Simulation summary

Molybdenum impurity atoms dissolved in hafnium(III) nitride in Fm-3m (element-rich limits at μi = μi(pure element) or where a vacancy formation energy reaches zero, other compounds neglected) was studied in optB86b-vdW on r2SCAN geometries (remark: not checked against measurements), where its activation energy for interstitial diffusion at equilibrium under Hf-rich conditions, referenced to the most stable site equals 9.48 eV and its activation energy for interstitial diffusion at equilibrium under N-rich conditions, referenced to the most stable site equals 11.14 eV.